{"compound": "ε-Ag3Sn", "space_group": "Pmmn", "system": "(100) surface, 9.8 Å film", "method": "SevenNet-l3i5 (machine-learned potential)", "surface formation energy [J/m²]": 0.52}
{"compound": "LaCo2B2", "space_group": "I4/mmm", "system": "(100) surface, 3.6 Å film", "method": "GGA-PBEsol", "surface formation energy [J/m²]": 2.43}